Computed values

Crystal & Space group & Method & Result \\
\hline
tetragonal HfBa$_{3}$Se$_{5}$ & P4/mbm, no. 127 & r²SCAN & volume 32.7 Å3/atom \\
Bi2SiS5 & P21 & r2SCAN+rVV10 & enthalpy of formation -0.49 eV atom⁻¹ \\